r2SCAN+rVV10 gives monoclinic Sn3ReSe8 [Cm, #8] (remark: doubtful: it includes the strain energy of another functional's geometry) an enthalpy of formation of -0.18 eV per atom.
r²SCAN predicts that the (10-10) trigonal CaPb2Te3 surface [P-3m1, #164] (11.8 Å slab) has a calculated E_g (direct) of 1.168 eV.
PET-OMAD-S (machine-learned potential) gives a neutral Ga vacancy defect in tetragonal Sc2AgGa2 [P4/mbm, #127] (30-atom supercell, referenced to the pure elements) a formation energy E_f of 1.91 eV.
HSE06 predicts that tetragonal CsTl2NbTe4 [I-42m, #121] has a calculated electronic band gap of 2.31 eV.
HSE06 predicts that the (11-20) ilmenite nickel titanate surface (7.5 Å slab) (remark: not the ground state) has a calculated electronic band gap of 3.52 eV.
optPBE-vdW predicts that S replacing Cl (site 3 of 3) in a sheet of VNICl3 (S doping level: 16.7%) has a calculated maximum gap around the Fermi energy of 0.813 eV and a calculated highest occupied to lowest unoccupied eigenvalue gap of 0.000 eV.
r²SCAN gives rhombohedral Zr8C4N [R-3m, #166] (remark: doubtful: the average over energy may be far from the value at the Fermi level itself, and can even change the other way) a density of states within about 0.4 eV of the Fermi energy of 0.362 states/eV per atom.
PBEsol gives tetragonal Fe5PtPd2Ni2 [P4mm, #99] a density of states within about 0.4 eV of the Fermi energy of 0.808 states/eV per atom, a DOS spin polarization near E_F of -49.60 % and a highest spin magnetic moment among all atomic sites of 2.908 Bohr magnetons.
vdW-DF-C09 gives the (010) orthorhombic Sc3AlN4 surface [Pmmn, #59] (11.1 Å slab) an E_vac − E_CBM of 3.33 eV.
HSE06 predicts that the (10-10) surface of Ca3Au2AgIn3 [P-62m] (20.5 Å film) has a calculated electronic band gap of 0.00 eV.
PET-MAD-S 1.6 (machine-learned potential) predicts that Ga replacing Nb (12-fold site) in tetragonal Nb5Te4 [I4/m, #87] (substitution level 1/25) has a substitutional energy of 0.29 eV.
r²SCAN gives the (11-20) rhombohedral Fe5Pt surface [R-3m, #166] (7.7 Å slab) (remark: not the ground state) a magnetic moment of 2.56 Bohr magnetons per atom.